Compound & Space group & System & Theory & Remark & Result \\
\hline
the gas-phase reaction AlEtCl2 → AlEtCl + Cl & - & - & PBE0-D3(BJ) & - & initial-state Al-Cl bond length for the ligand that is lost 2.092 Å; overall Wiberg-Mayer bond order between the leaving ligand and the rest of the complex 0.95; relaxed bond stiffness (inverse compliance) of the bond being cleaved 256 N/m; QTAIM charge of the leaving ligand in the reactant -0.82 e; electronic dissociation energy to frozen fragments 493 kJ/mol \\
bimolecular gas-phase exchange WCl6 + Zn(C2H5)2 → W(C2H5)Cl5 + Zn(C2H5)Cl & - & - & r2SCAN-D4//ωB97X-D3(BJ) (ωB97X-V for some structures) & not checked against measurements & ΔH‡(298 K) relative to separated reactants on the singlet surface 52.2 kJ/mol \\
amorphous Ga-Zn mixed oxide with a molar Ga-to-Zn ratio of 1:5 & - & Zn atom (bonded to 4 O; 3.74 Å from the defect) at interstitial H (charge -1; as a hydroxyl; nearest metals Zn at 2.4 Å, Zn at 2.4 Å, Zn at 2.6 Å, Zn at 2.6 Å and Zn at 2.7 Å) & HSE06 on r2SCAN geometries & such values missed their lab check; a learned potential made the glass; metals trap two of the electrons, and in HSE06 such forms are almost never as stable as charge +1; includes a lasting rearrangement of the glass; the sign means little, as η is near 1 & ⁶⁷Zn quadrupolar coupling constant C_Q -23.6 MHz \\
the gas-phase dissociation SiHBrI2 → SiBrI2 + H & - & - & PBE0-D3(BJ)//ωB97X-D3(BJ) & not checked against measurements & bond strength (BDE, 0 K) 3.38 eV \\
InGaZnO4 quenched into the amorphous state at 3 K ps⁻¹ & - & Zn atom (neighbours O at 1.90, 1.92, 2.02 and 2.41 Å; nearest metal In at 3.01 Å; 2.5 Å from the defect) at an O vacancy (charge +2; the missing O was bonded to 2 In and 1 Zn; nearest metals In at 2.2 Å, Zn at 2.5 Å, Ga at 2.9 Å, In at 3.4 Å and Zn at 3.5 Å) & r2SCAN ΔSCF & not checked against measurements; a learned potential made the glass; without the cell's charged background, about 0.2 eV higher per unit of positive charge & Zn 2p core-level binding energy shift relative to the Zn average in the defect-free film 0.73 eV \\
anti-aligned PtS2 bilayer in the AbC AcB registry & - & under a normal load of 4 GPa, stacking sequence read from the bottom, uppercase = anion & optB86b-vdW & not checked against measurements & calculated band-gap energy 0.87 eV \\
alpha-quartz silica & - & S–Al defect pair (S(O)–Al(Si)), charge +1, atom: Al with 4 O at 1.68 to 1.96 Å, part of the defect & r2SCAN ΔSCF & such values missed their lab check, which had only other elements & Al 2p binding energy minus that of aluminum substituting for silicon in charge state -1 3.80 eV; Al 2p initial-state CLS vs. Al_Si (q = -1) 3.96 eV; final-state contribution to the Al 2p core-level shift relative to Al on the Si site in charge state -1 -0.16 eV \\
freestanding (010)-oriented Hf0.5Zr0.5O2 thin film 6 cation layers thick, cut from the ferroelectric orthorhombic Pca2_1 phase & - & polarization along the c axis, alternating Hf/Zr layers, coverage of 1 H2O per 27 Å² on each surface & r2SCAN+rVV10 & not checked against measurements; sensitive to the arrangement of H; the k-mesh can miss a band edge & VBM depth below the mean vacuum level of the two faces 6.80 eV; electron affinity referenced to the mean vacuum level of the two surfaces 2.33 eV; calculated band-gap energy (counting any surface states) 4.49 eV \\
pristine (100) surface of TiN & - & reaction HfCl4 → HfCl3* + Cl*, supercell area of 1.16 nm² & RPBE//r2SCAN+rVV10 & not checked against measurements & E(adsorbed products) − E(separated reactants) -0.09 eV \\
He + Ir system (two neutral atoms in free space) & - & zero of energy at infinitely separated atoms, lowest electronic state obtained & scalar-relativistic LDA & not checked against measurements & pair potential V(r) at r = 0.1 Å 9429.8 eV; pair potential V(r) at r = 0.125 Å 6432.0 eV; pair potential V(r) at r = 0.15 Å 4582.8 eV; pair potential V(r) at r = 0.2 Å 2534.2 eV; pair potential V(r) at r = 0.25 Å 1542.3 eV; pair potential V(r) at r = 0.3 Å 1010.3 eV \\
atomic H adsorbed on Mo(110), with half a layer of O in threefold hollows (2×1) & - & coverage 0.89 per nm² & rev-vdW-DF2 & - & shortest H-Mo bond length between adsorbate and surface 1.88 Å \\
amorphous HfO2 with 6.7 OH per nm² & - & N,N-dimethylaniline adsorbed, 1.19 nm² cell & optB88-vdW//r2SCAN+rVV10 & not checked against measurements; one patch of a glass that a learned potential made & adsorption energy of the intact molecule, negative when bound -1.25 eV \\
amorphous Ta2O5 with 4.7 OH per 100 Å² of surface & - & reaction O-H* + Mo(NMe2)4 → O-Mo(NMe2)3* + HNMe2 (with further changes of bonds; Mo(NMe2)4 = tetrakis(dimethylamido)molybdenum), supercell area of 1.27 nm² & rev-vdW-DF2//r2SCAN+rVV10 & not checked against measurements; one patch of a glass that a learned potential made; other bonds change too; the slab has a lower form & ΔE_rxn (separated reactants → separated products) -2.02 eV \\
the gas-phase dissociative ionization e⁻ + GeCl4(PMe3) → GeCl3(PMe3)⁺ + Cl + 2 e⁻ & - & - & PBE0-D3(BJ)//ωB97X-D3(BJ) & not checked against measurements & thermochemical onset at 0 K 8.92 eV \\
diamond-cubic Ge & Fd-3m & Y on Ge's site, at the measured lattice, charge -1, atom: Ge with 3 Ge at 2.44 to 2.46 Å and 1 Y at 2.81 Å, 2.8 Å from the defect & HSE06 ΔSCF on r2SCAN geometries & such values missed their lab check; one k-point can split like atoms by about 0.3 eV & ΔEB(Ge 2p) relative to the perfect crystal -0.77 eV \\
Si(100)-(2×1) with coadsorbed NH2 and H (one pair per dimer, all NH2 along one edge of the dimer row) & - & band of the N-H stretch of weakly hydrogen-bonded NH bonded to Mo and Si (one mode per cell) at the reacting site after the step N-H* + MoO2Cl2 → N-MoO2Cl* + HCl, simulation cell of 1.2 nm² & r2SCAN+rVV10 & the product may have lower forms; rough for a hydrogen-bonded group & fundamental frequency in the Morse oscillator model 3011 cm-1 \\
Ru atom inserted into amorphous NbN & - & starting positions at the largest voids, after relaxation, mean over sites & RPBE on r2SCAN geometries & not checked against measurements; a learned potential made the glass; the glass settled further at some sites & E_sol vs. bulk Ru 0.63 eV \\
cubic palladium & Fm-3m & solute Cd on the (111) surface, substitutional Cd in the topmost Pd layer at the base of a close-packed step (type B, triangular microfacet), Cd–Cd spacing 8.2 Å along the step, unreconstructed vicinal (332) with 12.7 Å terraces & GGA-PBEsol & - & height relative to the unrelaxed step edge -2.08 Å; signed horizontal distance from the ideal, unrelaxed step edge (downhill positive) 0.91 Å; nearest Cd–Pd separation 2.72 Å \\
bare W(110) & - & reaction MoCl5 → MoCl4* + Cl* at a full inhibitor layer of 1-hexene (bound by BuCHCH2 → C6H11* + ½ H2; 3.4 per nm²), 1.48 nm² cell & rev-vdW-DF2//r2SCAN+rVV10 & not checked against measurements; other bonds change too; the inhibitors move aside, over an unknown barrier & E(adsorbed products) − E(separated reactants) -3.41 eV \\
gas-phase reaction BiH2(vinyl) → BiH3 + C2H2 & - & - & transition-state theory on ωB97M(2)//ωB97M-V & not checked against measurements; a lower saddle may have been missed & lg(k∞/s⁻¹) at T = 200 °C -18.4; lg(k∞/s⁻¹) at T = 300 °C -12.7; lg(k∞/s⁻¹) at T = 400 °C -8.7 \\
strontium-doped ZrO2 in the polar Pca2_1 phase, Sr on 6.25% of cation sites with compensating V_O on 3.12% of O sites & - & zero pressure, one Zr30Sr2O62 SQS & LDA & - & mean static dielectric constant at fixed strain 25.2; long-axis (a) static dielectric constant, strain-clamped 21.7; εb at fixed strain (static) 25.6; static dielectric constant parallel to the polarization axis c at constant strain 28.4 \\
H3O⁺-promoted hydrolysis of the Si–N bond of the Si3N4 model cluster Si(NH2)3-NH2 in water & - & with 3 extra explicit water molecules and 1 M etchant, via an associative route & LC-ωPBE-D3(BJ)/SMD//B3LYP-D4 & this method missed its lab check; ωB97M-V's Si-N barriers are far below those from measured etch rates & overall free-energy barrier ΔG‡ (25 °C, largest climb from the reactants or any earlier minimum) 44.8 kJ/mol; log10 of the per-bond transition state theory rate in s⁻¹ at 25 °C in 1 M etchant 4.9 \\
CH2CCH2* + O* → CH2CCH* + OH* step on the (10-11) surface of Ru & - & - & RPBE//rev-vdW-DF2 & not checked against measurements & surface reaction energy ΔE, each adsorbate in its own cell 0.12 eV \\
Sc/Mo co-substituted anatase TiO2 with 2 Sc and 1 Mo on the Ti sublattice per 16 f.u. & - & lowest-energy configuration in the search, zero-stress geometry, symmetry P-4m2, a ≤ b along the parent anatase axes, single-domain crystal at constant strain, 0 K & r2SCAN+rVV10 with PBEsol's Born charges and ε∞ & this method missed its lab check; the soft mode is very sensitive to the pseudopotentials & differential permittivity along b averaged over fields from −1 to +1 MV/cm 67.2; b-axis polarisation at 1 MV/cm relative to zero field 5.86 μC/cm²; stored energy density U under an electric field of 1 MV/cm along b 2.59 J/cm³ \\
AlB2-type ZrB2 & P6/mmm & - & PBEsol + Boltzmann transport with electron-phonon scattering & the same calculation in r2SCAN missed its lab check on Hall coefficients for a constant mean free path & normal Hall coefficient at 295 K (low field along a, negative for n-type conduction) -24.3 ×10⁻¹⁰ m³/C; ordinary Hall coefficient R0 in the low-field limit (T = 295 K, H ∥ c, negative for electrons) -14.0 ×10⁻¹⁰ m³/C; ordinary Hall coefficient R0 in the weak-field limit at 295 K, averaged over directions (negative for electron-like carriers) -20.9 ×10⁻¹⁰ m³/C; 295 K Hall mobility calculated from directional means (phonon scattering only) 450 cm² V⁻¹ s⁻¹ \\
the gas-phase dissociative ionization e⁻ + Ir(chd) → Ir⁺ + chd + 2 e⁻ & - & chd: 1,3-cyclohexadiene & CCSD(T)//ωB97X-D3(BJ) & not checked against measurements; a large triples correction; includes a large, rough spin-orbit shift; a ground state's spin is unsure & thermochemical onset at 0 K 11.13 eV \\
bare Ir(111) surface & - & B atom (in B2H3; bonded to 2 H and B, and to 2 Ir of the surface; one of 2 alike) of reacted B2H6 (split into B2H3 (on Ir) and 3 × H (on Ir)), areal coverage of 0.98 per square nanometer & r2SCAN ΔSCF on r2SCAN+rVV10 geometries & its lab check passed, but had no case like this; other products may be lower & B 1s binding energy (referenced to the Fermi level, calibrated to one measured line) 188.60 eV \\
O overlayer of adatoms on Al-terminated Al3Ta(110) & - & A = 1.4 nm² & optB88-vdW//rev-vdW-DF2 & not checked against measurements; the surface itself rearranges; lies above a mixture of thinner and denser layers in rev-vdW-DF2; may be far too high, as forms that rebuild the surface were set aside & average formation energy per adsorbed species at 17.2 per square nanometre, relative to O2 in the gas phase -4.31 eV \\
the gas-phase dissociative electron attachment e⁻ + TiCl2(NH2) → TiCl(NH2) + Cl⁻ & - & - & B2GP-PLYP-D3(BJ)//ωB97X-D3(BJ) & not checked against measurements & thermochemical onset at 0 K 1.34 eV \\
trivalent Si center back-bonded to two N atoms and one O atom near the Si(001)/Si4O5N2 interface & - & 1.9 Å into the amorphous Si4O5N2 from interface 1, total charge 0, reaction: Si• + H2O → Si-OH + H & r²SCAN & one path at one site in one model; an end point may not be fully relaxed; the path dips below its start; not checked against measurements & energy change of the reaction (products minus reactants) -0.03 eV \\
Ni3Al & Pm-3m & interstitial C, most stable site, C next to 6 Ni, C taken from CH4 with release of H2 & r2SCAN+rVV10 on rescaled r2SCAN geometries & not checked against measurements; run without spin, though r2SCAN would give the crystal moments & heat of solution without zero-point correction 0.86 eV; zero-point-corrected dissolution energy (zero-point term from r²SCAN) 0.32 eV \\
gaseous ReO3(OMe) & - & name: methoxotrioxorhenium & binary-encounter-Bethe (BEB) theory on Hartree-Fock orbitals with an ωB97M-V threshold & not checked against measurements; Hartree-Fock's electronic state may differ from DFT's & total electron-impact ionization cross section Q_ion(12 eV) 0.0150 Å²; total electron-impact ionization cross section Q_ion(15 eV) 0.367 Å²; total electron-impact ionization cross section Q_ion(20 eV) 2.03 Å²; total electron-impact ionization cross section Q_ion(30 eV) 5.60 Å²; total electron-impact ionization cross section Q_ion(50 eV) 9.22 Å²; total electron-impact ionization cross section Q_ion(70 eV) 10.5 Å² \\